First-principles data

r2SCAN+rVV10 gives BiHoI$_6$ (C2) a m$_e$* (4° from [101]) of 0.58 m_e, an electron effective mass along b of 2.8 m_e and a m$_e$* (3° from [10$\bar{1}$]) of 3.1 m_e.

r2SCAN gives SrZn (Cmcm) an elastic stiffness C11 of 32.7 GPa, an elastic stiffness C12 of 21.8 GPa, an elastic stiffness C13 of 25.5 GPa, an elastic stiffness C22 of 29.3 GPa, an elastic stiffness C33 of 44.6 GPa and an elastic stiffness C44 of 11.9 GPa.